Simulation summary

monoclinic Ru2Pd2GeSi3 (Pm, no. 6) was studied in PBEsol, where its D(E) averaged from about 0.2 eV below to about 0.2 eV above EF equals 0.287 states/eV per atom.
Within LAK, tetragonal BaPbRu2O6 (I-42m, no. 121) is found to have a theoretical energy band gap of 0.00 eV.